First-principles data

Calculations on Pt4AgTiCu4 [Pmmm] with HSE yield a volume of 14.2 Å³/atom. Calculations on Ba2NF [R-3m] with BEEF-vdW yield a volume of 24.0 Å³/atom.